DFT results

Task: estimate the TASK on r2SCAN geometries result for zirconium-doped R3m InGaZnO<sub>4</sub> with a dopant concentration of 1.4×10²¹ cm⁻³ (11.1% of the indium sites) (crystal with Ga and Zn in separate layers, periodic array of neutral dopants, at the undoped r2SCAN lattice, no spin-orbit coupling) (remark: not checked against measurements).
Answer: theoretical energy gap of the pure host crystal 2.672 eV